We ran PBE+D3(BJ) on CaMgCl4 (C2/m) (+1% uniaxial strain along [010]) (remark: without LO-TO splitting) and found that its maximum zone-center phonon frequency (no LO-TO splitting) is 314 cm⁻¹.